A surface Cu atom (bonded to 9 Cu, and to Al of the adsorbate; 0.1 Å above the adsorbate-free surface's top heavy atom; one of 2 alike) beside intact adsorbed AlBr3 on adsorbate-free Cu(111) (surface coverage 1.14 nm⁻²) was studied in r2SCAN ΔSCF on r2SCAN+rVV10 geometries (remark: its lab check passed, but had no case like this), where its core-level Cu 2p3/2 binding energy (from the Fermi level, calibrated to one measured line) equals 932.76 eV, its core-level Cu 2p3/2 binding-energy shift (relative to the substrate's own line) equals -0.04 eV, its initial-state part of the Cu 2p3/2 shift (relative to the substrate's own line) equals -0.04 eV and its final-state (screening) part of the Cu 2p3/2 shift (relative to the substrate's own line) equals 0.00 eV.